Computed values

According to PET-MAD-S 1.6+D3(BJ) (machine-learned potential), a substitutional Se impurity at the As site (next to 2 Al and 2 Ga) in Al1 As4 Ga3 (P-4m2) (1 of 16 replaced) has a substitution energy of -0.3 eV.
At the r²SCAN+D3(BJ) level, a substitutional Br impurity at the C site (4-fold site) in Al8 C3 N4 (R-3m) (1 of 9 replaced) shows a substitution energy of 3.8 eV.
According to HSE06, a substitutional Pt impurity at the Au site (next to 6 Au, 6 La and 2 Sr) in Au6 La5 Sr1 (C2/m) (1 of 18 replaced) has a substitution energy of -0.7 eV.
At the MACE-MPA-0 (machine-learned potential) level, a substitutional As impurity at the N site (site 3 of 3) in Al2 Ga4 N5 P1 (R3) (1 of 10 replaced) shows a substitution energy of 2.1 eV.
According to r²SCAN, a substitutional Si impurity at the Ga site in Ga3 La1 Ru2 (P6/mmm) (1 of 18 replaced) has a substitution energy of -0.3 eV.
At the PBEsol level, Au substituting for Ni (next to 4 Ni, 4 Pd and 4 Pt) in FePtPd2Ni4 (Pmmm) (1 in 16) shows a substitution energy of 0.3 eV.
According to HSE06, As substituting for Si (site 7 of 11) in Si11C3 (Cm) (1 in 33) (remark: doubtful: it includes the strain energy of another functional's geometry) has a substitution energy of 0.1 eV.
According to GAM, a substitutional Ba impurity at the Cs site (site 2 of 2) in Cs1 F4 Fe1 (P4/nmm) (1 of 4 replaced) (remark: not the ground state; doubtful: the cell's symmetry or starting geometry may have kept it from a lower structure) has a substitution energy of -3.2 eV.
At the r²SCAN level, a substitutional Mo impurity at the In site in wurtzite InN (1 of 18 replaced) shows a substitution energy of 0.7 eV.
According to BEEF-vdW, Au substituting for Co in MnCoPdNi (P42/mmc) (1 in 8) (remark: doubtful: it includes the strain energy of another functional's geometry) has a substitution energy of -0.2 eV.
According to r²SCAN, a substitutional Se impurity at the N site in Ga1 In1 N2 Sc4 (P-6m2) (1 of 8 replaced) has a substitution energy of 2.3 eV.
At the HSE06 level, a substitutional Al impurity at the Ge site (site 3 of 3) in Ca2 Ge4 Pt3 Ta1 (C222) (1 of 12 replaced) shows a substitution energy of 0.7 eV.
At the HSE06+D3(BJ) level, a substitutional Pb impurity at the Sb site (3-fold site) in In1 Sb2 Se3 (P-3m1) (1 of 12 replaced) shows a substitution energy of 0.5 eV.
According to PBEsol, Sc substituting for Y in YIrGa (Pnma) (1 in 8) has a substitution energy of 0.1 eV.
According to OFR2, a substitutional Ga impurity at the Zn site in Cd1 O3 Sn1 Zn1 (P2₁/m) (1 of 4 replaced) (remark: doubtful: it includes the strain energy of another functional's geometry) has a substitution energy of -0.5 eV.
At the OFR2 level, a substitutional B impurity at the C site in C2 S1 Si1 Ti4 (P-6m2) (1 of 8 replaced) (remark: doubtful: it includes the strain energy of another functional's geometry) shows a substitution energy of 1.0 eV.